Compound  Symmetry  Case  Functional  Remark  Result
NH2 on TaSi2(10-12) with Si termination and an N precoverage of 7.9 per nm²  -  A = 1.53 nm²  RPBE//rev-vdW-DF2  the same calculation in rev-vdW-DF2 missed its lab check on clean surfaces; the surface itself rearranges; the search may have missed a lower arrangement of the layer; may include a further rebuilding of the surface  formation energy (against NH3(g) and H2(g)) -0.81 eV; change in adsorption energy from the clean surface (positive if weaker) -0.08 eV
amorphous In-Zn oxide (In:Zn = 1:2)  -  O atom (bonded to 2 In and 2 Zn; to 2 In and 3 Zn without the defect; 3.20 Å from the defect) at an O vacancy holding one H (charge +1; as H on metal; the missing O was bonded to 2 In and 2 Zn; nearest metals Zn at 1.9 Å, In at 2.0 Å, Zn at 2.3 Å, In at 2.4 Å and Zn at 3.3 Å)  r²SCAN  such values missed their lab check; a learned potential made the glass  quadrupole coupling C_Q of ¹⁷O 2.85 MHz; field-gradient asymmetry η 0.56
zinc-blende SiGe  F-43m  interstitial W, an ordered alloy, charge +1, spin 1/2, about C3v symmetry  HSE06  sensitive to the k-mesh  net spin on all the Ge atoms 0.42 electrons; net spin on all the Si atoms 0.18 electrons; net spin on all the W atoms 0.40 electrons
solid Ta(C5H15N2Si)(NtBu)(NMe2)2 (C5H15N2Si has SMILES CN(C)[N-][Si](C)(C)C)  -  molecular crystal, space group P21/c, Z = 8 in the primitive cell  r2SCAN+rVV10//rev-vdW-DF2  the same calculation in rev-vdW-DF2 missed its lab check on differences between like compounds  static sublimation energy (no vibrations) 118.4 kJ/mol; sublimation enthalpy at 298 K (estimated as the static energy minus 2RT) 113.4 kJ/mol
amorphous SiO2 after drying, with 1.4 free OH/nm² and exposed, strained Si centers  -  N atom (bonded to 2 C and Zr) of intact adsorbed ZrCp(NMe2)3, adsorbate coverage of 0.69 per nm²  PBEsol ΔSCF on r2SCAN+rVV10 geometries  not checked against measurements; one small patch, and a learned potential made the glass; the surface is metastable, as it has a lower form; partly dissociated, with a bond stretched by over 18%; at best metastable, as a reacted form is lower  core-level N 1s binding-energy shift (relative to N bonded to 2 C and Zr in gaseous ZrCp(NMe2)3, a mean over 3 such atoms) 1.62 eV
Si3Ge (P-4m2) with Cd on 2.08% of the Si sites (7.5×10²⁰ cm⁻³)  -  ordered alloy, periodic array of neutral dopants, site beside 2 Si and 2 Ge, at the undoped r2SCAN lattice, site symmetry mm2, no spin-orbit coupling  LAK on r2SCAN geometries  not checked against measurements; another form is close in energy, and other methods may prefer it; its carriers are neither clearly free nor bound  magnetic moment per dopant 1.74 μB; magnetic moment on Cd 0.15 μB; magnetic moment on Cd's neighbors 0.43 μB
GaAs  -  gallium-magnesium pair (Ga(As)–Mg(Ga)), charge -1, atom: As with 3 Ga at 2.43 to 2.44 Å and 1 Mg at 2.52 Å, 2.5 Å from the defect  r²SCAN  -  Bader charge of As (ground state) -0.97 e; change in the Bader charge of As (from the perfect crystal) -0.30 e
gaseous SnCl2(NHMe2)  -  name: dichloro(dimethylamine)tin  G0W0@ωB97X-D3(BJ)//ωB97X-D3(BJ)  not checked against measurements  binding energy of occupied level 2 (counted from the highest, with levels of like energy grouped) 10.5 eV; binding energy of occupied level 3 (counted from the highest, with levels of like energy grouped) 10.8 eV; binding energy of occupied level 4 (counted from the highest, with levels of like energy grouped) 10.9 eV; binding energy of occupied level 5 (counted from the highest, with levels of like energy grouped) 11.4 eV; binding energy of occupied level 6 (counted from the highest, with levels of like energy grouped) 11.9 eV; binding energy of occupied level 7 (counted from the highest, with levels of like energy grouped) 12.0 eV
clean Al(111)  -  ordered monolayer of the thiol C6H5F9S (R-SH → RS* + ½ H2, R = 1H,1H,2H,2H-perfluorohexyl), coverage 2.42 molecules nm⁻², 1 per surface cell  r2SCAN+rVV10 on rev-vdW-DF2 geometries  this kind of calculation missed its lab check; such changes were mostly too negative; a thicker slab binds a little more weakly  change in work function on coating -0.63 eV
O-back-bonded Si dangling bond (two Si neighbours plus one O) near SiO2 on Si(001), model 3  -  0.7 Å into the Si from interface 2, total charge 0, reaction: Si-H + H′2 → Si-H′ + HH′  RPBE  one path at one site in one model; the same calculation in HSE06 missed its lab check  energy of the initial state relative to the neutral passivated site alone and H2 in the gas 1.11 eV; energy of the transition state relative to the neutral passivated site alone and H2 in the gas 2.44 eV
reaction MoP* → Mo* + P* on Mo/N-terminated β-Mo2N(001)  -  -  optB88-vdW//rev-vdW-DF2  the same calculation in rev-vdW-DF2 missed its lab check  activation barrier from the adsorbed reactant 0.51 eV
a W vacancy near the interface of h-BN on monolayer WSe2  -  3.2 Å into the monolayer WSe2 from interface 2, at a site bonded to 6 Se, Fermi level at the VBM of monolayer WSe2, against bcc W  r2SCAN+rVV10  one site in one model; includes a wider rearrangement of the stack; the carrier is trapped on other atoms nearby; not converged with the cell's size; not checked against measurements  formation energy (charge -1) 6.02 eV; formation energy (charge -2) 7.10 eV; formation energy (charge -3) 8.82 eV
a-GaZnO (Ga:Zn = 5:1)  -  O atom (bonded to 2 Ga and 1 Zn; 3.57 Å from the defect) at interstitial H (charge -1; as a hydroxyl; nearest metals Ga at 2.3 Å, Ga at 2.6 Å, Ga at 2.7 Å, Zn at 3.0 Å and Ga at 3.2 Å)  HSE06 on r2SCAN geometries  such values missed their lab check; a learned potential made the glass; metals trap two of the electrons; includes a lasting rearrangement of the glass  quadrupole coupling C_Q of ¹⁷O 5.78 MHz
WC  P-6m2  Cd migration by the vacancy mechanism, on C's site, paired with a vacancy of C  optB86b-vdW on r2SCAN geometries  not checked against measurements; an upper bound; activation energies built on it missed their lab check  migration barrier (within the (001) plane) 3.06 eV; upper bound on the migration barrier (in all three dimensions) 4.89 eV; top of the highest hop in which the guest moves (above the lowest guest-vacancy pair) 1.74 eV
otherwise H-covered 4H-SiC(0001) with bilayer steps  -  reaction H(g) + NH2* → NH* + H2(g) (abstraction by a radical) at a surface C atom at a step's edge, a neighbouring C bears H, 2.62 nm² cell  ωB97M-V//r2SCAN+rVV10 with a CCSD(T) cluster correction  not checked against measurements  adsorption energy before reaction (negative if bound) -0.02 eV; reaction energy (from the separated reactants to the separated products) -0.52 eV; reaction energy (from the separated reactants to the adsorbed products, before desorption) -0.60 eV; desorption energy of the gaseous product 0.08 eV
SiHCl3* → SiHCl2* + Cl* step on Si-terminated NbSi2(10-12) at a N(CH3)2 precoverage of 3.9 nm⁻²  -  A = 1.53 nm²  harmonic transition-state theory on rev-vdW-DF2  this method missed its lab check on clean surfaces' barriers; the barrier may be too low, as DFT didn't follow the whole path  log10 of the forward rate constant in s⁻¹ (200 °C) -0.6; log10 of the forward rate constant in s⁻¹ (300 °C) 1.7; log10 of the forward rate constant in s⁻¹ (400 °C) 3.4; log10 of the reaction probability per collision from the gas (300 °C, if the layer doesn't block it) -11.1